DFT results

[r²SCAN] WRuB [Pnma]: Im ε_inter at ħω = 3 eV = 25, Im ε_inter at ħω = 5 eV = 14
[r²SCAN] YAgAs2 [Pnma]: Im ε_inter at ħω = 3 eV = 13, Im ε_inter at ħω = 5 eV = 8.5
[r²SCAN] Mg₄GaSn₄ [I4/mmm]: Im ε_inter at ħω = 3 eV = 8.6, Im ε_inter at ħω = 5 eV = 1.8
[r2SCAN+U] Mn2PaO6 [I4/mmm]: Im ε_inter at ħω = 3 eV = 2.9, Im ε_inter at ħω = 5 eV = 5.6
[r2SCAN+rVV10] BaMgAgSb₂ [I-4m2]: Im ε_inter at ħω = 0.5 eV = 15, Im ε_inter at ħω = 0.75 eV = 11, Im ε_inter at ħω = 1 eV = 8.1, Im ε_inter at ħω = 1.25 eV = 7.6, Im ε_inter at ħω = 1.5 eV = 7.7, Im ε_inter at ħω = 2 eV = 8.1
[r²SCAN] Mg8Pt4B [Fd-3m]: Im ε_inter at ħω = 3 eV = 8.3, Im ε_inter at ħω = 5 eV = 4.6
[r²SCAN] Pt6AuB3 [P1]: Im ε_inter at ħω = 3 eV = 14, Im ε_inter at ħω = 5 eV = 9.2
[r²SCAN] Hf₄BN₃ [Pm-3m]: Im ε_inter at ħω = 3 eV = 6.3, Im ε_inter at ħω = 5 eV = 7.1
[r²SCAN] HoAu [Pm-3m]: Im ε_inter at ħω = 0.5 eV = 41, Im ε_inter at ħω = 0.75 eV = 41, Im ε_inter at ħω = 1 eV = 40, Im ε_inter at ħω = 1.25 eV = 18, Im ε_inter at ħω = 1.5 eV = 8.1, Im ε_inter at ħω = 2 eV = 5.2
[r²SCAN] ordered Ta₁.₅Nb₁.₅Ir [R32]: Im ε_inter at ħω = 0.5 eV = 86, Im ε_inter at ħω = 0.75 eV = 68, Im ε_inter at ħω = 1 eV = 61, Im ε_inter at ħω = 1.25 eV = 39, Im ε_inter at ħω = 1.5 eV = 41, Im ε_inter at ħω = 2 eV = 38
[r²SCAN] BaLaPd10 [Pmmm]: Im ε_inter at ħω = 0.5 eV = 42, Im ε_inter at ħω = 0.75 eV = 31, Im ε_inter at ħω = 1 eV = 28, Im ε_inter at ħω = 1.25 eV = 33, Im ε_inter at ħω = 1.5 eV = 29, Im ε_inter at ħω = 2 eV = 20
[r²SCAN] IrPd₅Zn₆ [Cmmm]: Im ε_inter at ħω = 0.5 eV = 57, Im ε_inter at ħω = 0.75 eV = 35, Im ε_inter at ħω = 1 eV = 20, Im ε_inter at ħω = 1.25 eV = 17, Im ε_inter at ħω = 1.5 eV = 15, Im ε_inter at ħω = 2 eV = 14
[r²SCAN] Rh4CuZn5 [P4/mmm]: Im ε_inter at ħω = 0.5 eV = 45, Im ε_inter at ħω = 0.75 eV = 29, Im ε_inter at ħω = 1 eV = 21, Im ε_inter at ħω = 1.25 eV = 17, Im ε_inter at ħω = 1.5 eV = 16, Im ε_inter at ħω = 2 eV = 16
[r²SCAN] Mn₂CoPd [P4/mmm]: Im ε_inter at ħω = 0.5 eV = 30, Im ε_inter at ħω = 0.75 eV = 26, Im ε_inter at ħω = 1 eV = 22, Im ε_inter at ħω = 1.25 eV = 19, Im ε_inter at ħω = 1.5 eV = 19, Im ε_inter at ħω = 2 eV = 14
[r²SCAN] ZrPd6Ag [P4/mmm]: Im ε_inter at ħω = 3 eV = 19, Im ε_inter at ħω = 5 eV = 5.9
[r²SCAN] AuZr2O2 [I4/mmm]: Im ε_inter at ħω = 3 eV = 3.8, Im ε_inter at ħω = 5 eV = 11
[r²SCAN] GaAlBi [P2₁/m]: Im ε_inter at ħω = 0.5 eV = 88, Im ε_inter at ħω = 0.75 eV = 76, Im ε_inter at ħω = 1 eV = 72, Im ε_inter at ħω = 1.25 eV = 61, Im ε_inter at ħω = 1.5 eV = 39, Im ε_inter at ħω = 2 eV = 24
[r²SCAN] Mg2Ir [Cmcm]: Im ε_inter at ħω = 0.5 eV = 9.9, Im ε_inter at ħω = 0.75 eV = 10, Im ε_inter at ħω = 1 eV = 22, Im ε_inter at ħω = 1.25 eV = 26, Im ε_inter at ħω = 1.5 eV = 23, Im ε_inter at ħω = 2 eV = 19
[r²SCAN] H-phase Ti₂AlN: Im ε_inter at ħω = 3 eV = 14, Im ε_inter at ħω = 5 eV = 15
[r²SCAN] TaVRh2 [P4/mmm]: Im ε_inter at ħω = 3 eV = 24, Im ε_inter at ħω = 5 eV = 13
[r²SCAN] BaPtInSn₂ [Imm2]: Im ε_inter at ħω = 0.5 eV = 63, Im ε_inter at ħω = 0.75 eV = 48, Im ε_inter at ħω = 1 eV = 30, Im ε_inter at ħω = 1.25 eV = 25, Im ε_inter at ħω = 1.5 eV = 21, Im ε_inter at ħω = 2 eV = 17
[r²SCAN] Mg₃PdAg₂ [P4/mmm]: Im ε_inter at ħω = 3 eV = 5.0, Im ε_inter at ħω = 5 eV = 3.0
[r²SCAN] Y₆AlSe₃S₂ [C2/m]: Im ε_inter at ħω = 0.5 eV = 42, Im ε_inter at ħω = 0.75 eV = 23, Im ε_inter at ħω = 1 eV = 15, Im ε_inter at ħω = 1.25 eV = 13, Im ε_inter at ħω = 1.5 eV = 11, Im ε_inter at ħω = 2 eV = 6.7
[r²SCAN] MgRhSn [P4/nmm]: Im ε_inter at ħω = 0.5 eV = 28, Im ε_inter at ħω = 0.75 eV = 19, Im ε_inter at ħω = 1 eV = 21, Im ε_inter at ħω = 1.25 eV = 21, Im ε_inter at ħω = 1.5 eV = 19, Im ε_inter at ħω = 2 eV = 18